Calculated properties

1. monoclinic C$_6$H$_6$N$_2$OS$_2$ in No. 4: DD-PBE0 calculated smallest direct gap 3.864 eV
2. tetragonal Ta$_8$Ru$_3$Zn in No. 123, at 4 GPa: DFT (LDA) density of states within about 0.4 eV of the Fermi level 0.743 states/eV per atom
3. Eu2H3Cl in P-3m1, +0.8% biaxial strain in the (0001) plane: DFT-r2SCAN net magnetic moment 2.33 μB/atom
4. orthorhombic Lu$_2$AlSi$_2$ in No. 71: DFT-HSE06 density of states within about 0.2 eV of the Fermi level 0.368 states/eV per atom
5. orthorhombic MoIrCo$_5$Al in No. 38, -1.5% biaxial strain in the (100) plane: DFT-PBEsol energy relative to the unstrained cell 9.293 meV/atom, mean in-plane stress, positive in tension -8.568 GPa
6. orthorhombic Mo$_2$TiVSe$_8$ in No. 25: DFT-r2SCAN density of states within about 0.4 eV of the Fermi level 0.465 states/eV per atom, spin polarisation near the Fermi level -9.43 %, largest spin moment on one atom 0.905 μB
7. monoclinic C$_{13}$H$_{10}$N$_4$O$_5$ in No. 5, at 0.5 GPa: rVV10 (remark: doubtful) hole mass (harmonic mean over directions) 3.052 m_e
8. Cd4Mg3ZnS2Te6 in Cm: DFT-r2SCAN shortest distance from Mg to its first shell of neighbours 2.607 Å, longest distance from Mg to its first shell of neighbours 2.824 Å